Simulation summary

bare AlN(10-10), surface N atom (bonded to 3 Al, and to Ga of the adsorbate; level with the adsorbate-free surface's top heavy atom) beside intact adsorbed GaEt3, coverage 1.08 per nm² | r2SCAN+rVV10 (remark: at best metastable, as a reacted form is lower) | shortest N–Al bond 1.86 Å | longest N–Al bond 1.88 Å | N–Ga bond length to the adsorbate 1.97 Å